| Formula | Symmetry | Theory | Total magnetic moment per atom [μ_B/atom] |
|---|---|---|---|
| Tl2Ca4Te5 | P-3m1 | r²SCAN | 0.0 |